Simulation summary

amorphous In-Zn oxide (In:Zn = 5:1), O atom (bonded to 2 In and 1 Zn at 1.92 to 2.07 Å), defect-free, quenched sample 4
functional: r²SCAN with semicore states
remark: such values missed their lab check; a learned potential made the glass
¹⁷O QCC (C_Q): 4.90 MHz